When rutile TiO2 with 1 Sn for Ti in 8 formula units ((001) film at -2% biaxial strain, space group Immm) is calculated with r²SCAN+rVV10 (remark: not checked against measurements; functionals give different space groups), the ECN of Sn is 6, the maximum displacement of tin atoms from their ideal sites is 0.00 angstrom and the maximum displacement of oxygen atoms from their ideal sites is 0.09 angstrom.